Cs₃Zr₂Cl₉ (C2/m, no. 12) (non-spin-polarized) was studied in r2SCAN+rVV10, where its cell volume per atom equals 29.6 Å³/atom.